Simulation summary

1. ordered LuGa0.5Al0.5O3 [R3]: PBE elastic constant C33 170.6 GPa, elastic constant C44 72.64 GPa
2. ordered Ta0.5Nb0.5C [P-6m2], biaxially strained by -0.75% in the (0001) plane: PBE calculated band gap 0.00 eV
3. Cu5 Pt1 [P-3m1]: PBEsol volume 12.2 Å³ per atom
4. ordered TiNiGe0.25Si0.75 [Pm], shear strain of +6.75% between the [010] and [001] directions: LDA density of states within about 0.4 eV of the Fermi level 0.504 states/eV per atom, energy relative to the unstrained cell 21.19 meV/atom, shear stress 8.000 GPa
5. Mo1 N6 Ta5 [Pmm2]: r2SCAN formation energy -1.20 eV per atom
6. Sn2Si3 [Imm2]: PBEsol volume 25.3 Å³ per atom
7. Al1 Li2 Rh1 [F-43m], ε = +3.6% along [110], all other strain components zero: MACE-MPA-0 (machine-learned potential) energy relative to the unstrained cell 7.571 meV/atom, uniaxial stress, positive in tension 4.810 GPa
8. Ge1 O6 Si2 [C222], -0.5% [001] uniaxial strain: GLLB-SC (remark: doubtful) hole mass (harmonic mean over directions) 3.097 m_e
9. YTe (yttrium monotelluride) [F-43m]: PBEsol (remark: doubtful: it includes the strain energy of another functional's geometry) energy relative to the P-6m2 structure 500.0 meV/atom
10. ordered Sc0.25Ga0.25Al0.5N [Pm], shear strain of +5.4% between the [001] and [010] directions: PBE energy relative to the unstrained cell 7.873 meV/atom, shear stress 3.929 GPa
11. 2H-copper gallium oxide [P63/mmc], biaxially strained by -0.5% in the (11-20) plane: LDA lattice constant a 2.934 Å, lattice constant c 11.26 Å, density 6.506 g/cm³, mean distance to the nearest neighbour 1.853 Å, shortest distance from Ga to its first shell of neighbours 1.964 Å, longest distance from Ga to its first shell of neighbours 1.973 Å; vs measured: unstrained CuGaO2 (R-3m): density 6.034 g/cm³ (X-ray)
12. N4 O1 S1 Zr4 [Cm]: PBE mean distance from the Zr site to its first shell of neighbours 2.125 Å
13. C2 Ge2 Hf1 Si3 [P3m1]: PBEsol volume 14.6 Å³ per atom
14. ordered In0.25Ga0.75P [P3m1]: PBEsol volume 21.4 Å³ per atom
15. Co1 Ni4 Si10 [Immm], ε = +3% along [001], all other strain components zero: MACE-MPA-0 (machine-learned potential) energy relative to the unstrained cell 8.744 meV/atom, uniaxial stress, positive in tension 6.684 GPa
16. In1 Si1 [F-43m]: PET-OMat-S (machine-learned potential) volume 28.5 Å³ per atom
17. ordered Mg0.25Cd0.25Zn0.5O [R3m], biaxially strained by +2.25% in the (11-20) plane: PBEsol lattice constant c 33.61 Å, density 5.253 g/cm³, mean distance to the nearest neighbour 2.005 Å, shortest distance from Zn to its first shell of neighbours 1.975 Å, longest distance from Zn to its first shell of neighbours 2.026 Å, strain normal to the (11-20) plane -2.218 %
18. IrCoNiSi6 [I4mm], at 3 GPa: PBE change in volume -1.783 %
19. NaBi2 [Fd-3m]: PBE (remark: doubtful) density of states within about 0.2 eV of the Fermi level 0.636 states/eV per atom
20. hcp cobalt: PBE (remark: without LO-TO splitting) highest zone-center phonon 236 cm⁻¹
21. Mo1 Re1 S2 Te2 [Imm2], biaxially strained by -1% in the (001) plane: PBE density of states within about 0.4 eV of the Fermi level 0.367 states/eV per atom
22. RbNbO3 [Pm-3m]: WC electron effective mass 0.38 electron masses
23. Al2 La1 O6 Y1 [P4/mmm]: LDA calculated band gap 3.09 eV
24. As1 O1 Zr2 [R-3m], P = 7.5 GPa: PBEsol volume 15.0 Å³ per atom